Calculated properties

## m-HfO2, interstitial molybdenum atom (Mo_i), total magnetization (μB): 1 for q = +1, 0 for q = 0
DD-r2SCAN + one-dimensional multiphonon theory with HSE06 coupling results
remark: the spin is unsure; other routes probably dominate; such values missed their lab check badly, and real capture can be far faster
electron-capture cross section of the +1 charge state at room temperature, direct multiphonon process: 2e-16 cm²

## extra La atom in amorphous SiO2 with one OH group per six Si, defect charge +2, energetically preferred site of each cell, arithmetic mean over cells
DFT-r2SCAN results
remark: this method missed its lab check; the glass is a bond-switching model; charge or spin leaves the guest in some cells
dNN of La: 2.42 Å

## gaseous Mg(iPr-amd)2, name: bis(N,N'-diisopropylacetamidinato)magnesium
ωB97M-V//ωB97X-D3(BJ) results
remark: not checked against measurements
vertical ionization energy: 7.04 eV
IP_ad: 6.81 eV

## wurtzite AlN in P63mc, Be on Al's site next to a vacancy of Al, net spin 1 μB at charge -1 and 0 μB at charge -2
HISS results
remark: the spin is unsure; may be a broken-symmetry spin state; the pair isn't bound at some charges
mass-weighted lattice relaxation ΔQ between the -1 and -2 charge states: 1.11 amu^½ Å
largest atomic displacement between the -1 and -2 charge states: 0.10 Å

## ZrO2 (Pca2₁), (001) film with εxx = εyy = -1% in the film plane, monodomain, index 1 for the long axis, index 3 for the polarization direction relative to fluorite
DFT-r2SCAN results
remark: not checked against measurements
second-order elastic constant C44: 88 GPa
second-order elastic constant C55: 92 GPa
second-order elastic constant C66: 133 GPa

## pseudomorphic copper on face-centred cubic cobalt (110)
DFT-PBEsol results
remark: the same calculation in r2SCAN+rVV10 missed its lab check on wetting; the program warned about an electronic state
energy per atom to bury the first monolayer beneath the top substrate layer: 0.66 eV

## SrCp2 adsorbed on hydroxylated α-Al2O3(0001), with 15.3 bridging OH per nm², molecular adsorbate, areal density 0.73 nm⁻²
r2SCAN+rVV10 results
shortest Sr-O bond length between adsorbate and surface: 2.66 Å
largest change in d(Sr–C) from the free to the adsorbed molecule: 0.170 Å

## pair of neutral H and Ba atoms in vacuum, lowest electronic state found, relative to the separated-atom limit
scalar-relativistic MP2 results
remark: not checked against measurements
interaction energy at a separation of 0.05 Å: 10382.6 eV
interaction energy at a separation of 0.07 Å: 6479.2 eV
interaction energy at a separation of 0.1 Å: 3762.5 eV
interaction energy at a separation of 0.125 Å: 2613.7 eV
interaction energy at a separation of 0.2 Å: 1155.4 eV
interaction energy at a separation of 0.35 Å: 353.7 eV

## In-Ga-Zn oxide (amorphous, 1:3:6 metal atomic ratio), O atom (bonded to 2 Ga and 1 Zn; 3.56 Å from the defect) at interstitial H (charge -1; as H on metal; nearest metals Ga at 1.6 Å, Zn at 1.9 Å, Zn at 2.6 Å, Ga at 2.7 Å and Ga at 3.1 Å)
DFT-r2SCAN results
remark: such values missed their lab check; a learned potential made the glass; usually not the lowest form at this charge
oxygen-17 quadrupolar coupling C_Q: 5.48 MHz
asymmetry parameter of the nuclear quadrupole interaction: 0.85

## In-Ga-Zn oxide (amorphous, 10:1:1 metal atomic ratio), O atom (neighbours Ga at 1.85 Å (which has 4 O), In at 2.04 Å (5 O), In at 2.22 Å (5 O); 2.87 Å from the defect) at an O vacancy (charge +2; the missing O was bonded to 3 In; nearest metals In at 2.3 Å, In at 2.5 Å, In at 3.0 Å, In at 3.2 Å and In at 3.5 Å), spectral broadening 1 eV, measured ZnO peak used as the energy calibration standard
r2SCAN with a full core hole results
remark: not checked against measurements; a learned potential made the glass
absolute height of the 1st of 3 peaks in the oxygen K-edge absorption spectrum: 0.75 Mb
σ_abs at O K-edge peak 2 of 3: 0.73 Mb
O K-edge absorption cross section at the 3rd of 3 peaks: 0.79 Mb

## TiO2 (rutile), (110) film at +3% biaxial strain, space group Ima2, the ideal rutile cell's axes a ≤ b
DFT-PBEsol results
remark: the same calculation in PBEsol on the r2SCAN+rVV10 structure missed its lab check
ε∞ along a: 6.82
relative permittivity at optical frequencies for E ∥ b: 6.82
ε∞ (E ∥ c): 8.21

## adsorbed CCHCH(O)CHC on Ir(111)
r2SCAN+rVV10//rev-vdW-DF2 results
remark: the same calculation in rev-vdW-DF2 missed its lab check
formation energy referenced to gas-phase CH4, H2O and H2: 5.91 eV

## TiO2:Al,Sb (α-PbO2 type, 1 Al_Ti + 1 Sb_Ti per 8 f.u.), most stable configuration found, fully relaxed cell
DFT (LDA) results
remark: the same calculation in r2SCAN+rVV10 missed its lab check; these methods wrongly put other TiO2 phases below rutile; the α-PbO2-type cell's phonons weren't tested
E_rel (rutile reference): -12.7 meV per formula unit

## Ru_n (n = 4) on an α-cristobalite SiO2(101) slab carrying 4.9 surface NH2 groups/nm², lowest total energy among the structures sampled, no cluster-surface reaction
DFT-PBEsol results
remark: the same calculation in r2SCAN+rVV10 missed its lab check; may include a change of the surface itself; an atom lies within the surface; includes the cost of raising sunken adatoms to the surface; rests on an intact structure that is metastable against reacting with the surface; the surface is metastable, as it has a lower form; the flat form isn't level
detachment energy of one atom to an isolated adatom: 2.74 eV

## gas-phase reaction between InF3 and SiH3 yielding InF2 and SiH3F by abstraction
PBE0-D3(BJ)//ωB97X-D3(BJ) results
enthalpy change from reactants to products at 298 K: -198.0 kJ/mol

## wurtzite AlN with 16.7% Zn and 16.7% Zr on the cation sublattice, (0001) thin film under +1% biaxial strain, one quasirandom Al32Zn8Zr8N48 supercell
r2SCAN+rVV10 results
remark: not checked against measurements
c-axis longitudinal speed of sound under open-circuit conditions: 8.28 km s⁻¹